- Rh2ZnIn (space group P4/mmm), on the lattice of Rh2ZnAl: PBEsol near-Fermi-level density of states (DOS, window half-width ≈ 0.2 eV) 0.279 states/eV per atom, average vF 6.788 10⁵ m/s
- TaFeIr2 (space group I-4m2): HSE06 (remark: not the ground state) near-Fermi-level density of states (DOS, window half-width ≈ 0.2 eV) 0.265 states/eV per atom, spin polarisation near the Fermi level -12.80 %, maximum spin magnetic moment on a single atom 3.423 μ_B
- MgSrRh4 (space group F-43m): HSE06 near-Fermi-level density of states (DOS, window half-width ≈ 0.2 eV) 0.697 states/eV per atom
- MgTi2Ta (space group Cmmm), with the lattice vectors of MgSc2Ta: PBEsol near-Fermi-level density of states (DOS, window half-width ≈ 0.2 eV) 0.916 states/eV per atom, average vF 2.285 10⁵ m/s, free-carrier plasma energy averaged over all directions 3.087 eV, ρ × λ (directional average) 15.88 10⁻¹⁶ Ω m²
- Zr2GeC (space group R-3m): PBEsol near-Fermi-level density of states (DOS, window half-width ≈ 0.2 eV) 0.412 states/eV per atom, average vF 5.146 10⁵ m/s, free-carrier plasma energy averaged over all directions 4.707 eV, in-plane Drude plasma frequency 5.082 eV, ħω_p,c 3.847 eV, ρ × λ (directional average) 14.52 10⁻¹⁶ Ω m²
- Ti3WRu4 (space group Pmmm): PBEsol near-Fermi-level density of states (DOS, window half-width ≈ 0.2 eV) 0.882 states/eV per atom, shear modulus (VRH average) 90.83 GPa, Hill Young's modulus EH 243.5 GPa, Poisson's ratio (Voigt–Reuss–Hill average) 0.341, longitudinal wave velocity of the polycrystalline aggregate 5.942 km/s, polycrystalline transverse sound velocity 2.921 km/s
- CsCo2P2 (space group I4/mmm): PBEsol near-Fermi-level density of states (DOS, window half-width ≈ 0.2 eV) 0.433 states/eV per atom, shear modulus (VRH average) 46.02 GPa, Hill Young's modulus EH 110.8 GPa, elastic constant C11 144.2 GPa, elastic constant C12 43.78 GPa, elastic constant C13 29.68 GPa
- A15 V3Ge (space group Pm-3n), -1% uniaxial deformation along [001]: HSE06 near-Fermi-level density of states (DOS, window half-width ≈ 0.2 eV) 0.809 states/eV per atom, strain energy Es -1.329 meV atom⁻¹, uniaxial normal stress (compression negative) -0.805 GPa
- Hf2ZrRh (space group P4/mmm): LDA near-Fermi-level density of states (DOS, window half-width ≈ 0.2 eV) 0.876 states/eV per atom
- Ta6AgAu3 (space group Amm2): HSE06 near-Fermi-level density of states (DOS, window half-width ≈ 0.2 eV) 0.459 states/eV per atom
- black P (space group Cmce): optB88-vdW near-Fermi-level density of states (DOS, window half-width ≈ 0.2 eV) 0.018 states/eV per atom
- Au2ZnGa2 (space group P-3m1), on the lattice of Pt2ZnGa2: LDA near-Fermi-level density of states (DOS, window half-width ≈ 0.2 eV) 0.276 states/eV per atom
- ZrNi2Si2 (space group I4/mmm), +2.4% equibiaxial strain in (001): r2SCAN near-Fermi-level density of states (DOS, window half-width ≈ 0.2 eV) 0.497 states/eV per atom, strain energy Es 11.22 meV atom⁻¹, mean in-plane normal stress in the tension-positive convention 5.234 GPa
- Ge2SiC (space group P-4m2), +0.75% uniaxial deformation along [110]: r2SCAN near-Fermi-level density of states (DOS, window half-width ≈ 0.2 eV) 0.039 states/eV per atom, strain energy Es 0.457 meV atom⁻¹, uniaxial normal stress (compression negative) 1.219 GPa
- Sc3N2 (space group P-3m1): optB88-vdW near-Fermi-level density of states (DOS, window half-width ≈ 0.2 eV) 0.327 states/eV per atom
- ordered Hf0.5Zr0.5TiP (space group I4mm): PBEsol near-Fermi-level density of states (DOS, window half-width ≈ 0.2 eV) 0.502 states/eV per atom, shear modulus (VRH average) 94.91 GPa, Hill Young's modulus EH 239.3 GPa, elastic constant C11 250.2 GPa, elastic constant C12 147.8 GPa, elastic constant C13 94.68 GPa
- MgPt6Al (space group P4/mmm): MS2 near-Fermi-level density of states (DOS, window half-width ≈ 0.2 eV) 0.647 states/eV per atom
- LaZn5P (space group P4/mmm), on the lattice of LaPd5P: BEEF-vdW near-Fermi-level density of states (DOS, window half-width ≈ 0.2 eV) 0.530 states/eV per atom
- ZrGa2Si (space group P4/mmm): r2SCAN (remark: doubtful: it relaxed to a cell whose proportions differ from the given one's by over 8%) near-Fermi-level density of states (DOS, window half-width ≈ 0.2 eV) 0.430 states/eV per atom, average vF 7.328 10⁵ m/s, free-carrier plasma energy averaged over all directions 7.502 eV, in-plane Drude plasma frequency 7.862 eV, ħω_p,c 6.724 eV, ρ × λ (directional average) 8.849 10⁻¹⁶ Ω m²
- ZrV2Al2 (space group P4/mbm): LDA near-Fermi-level density of states (DOS, window half-width ≈ 0.2 eV) 0.942 states/eV per atom
- Sn4CO (space group P2/m): r2SCAN near-Fermi-level density of states (DOS, window half-width ≈ 0.2 eV) 0.273 states/eV per atom, shear modulus (VRH average) 9.38 GPa, Hill Young's modulus EH 25.88 GPa, Poisson's ratio (Voigt–Reuss–Hill average) 0.380, longitudinal wave velocity of the polycrystalline aggregate 2.672 km/s, polycrystalline transverse sound velocity 1.175 km/s
- L12 Ni3In, -2.4% uniaxial deformation along [001]: r2SCAN near-Fermi-level density of states (DOS, window half-width ≈ 0.2 eV) 0.698 states/eV per atom, average vF 2.919 10⁵ m/s, spin polarisation near the Fermi level -63.94 %, maximum spin magnetic moment on a single atom 0.371 μ_B, strain energy Es 2.591 meV atom⁻¹, uniaxial normal stress (compression negative) -2.728 GPa
- RuCuAl (space group P-3m1): HSE06 near-Fermi-level density of states (DOS, window half-width ≈ 0.2 eV) 0.438 states/eV per atom
- Heusler HfPd2Sn (space group Fm-3m): WC near-Fermi-level density of states (DOS, window half-width ≈ 0.2 eV) 0.402 states/eV per atom, average vF 5.417 10⁵ m/s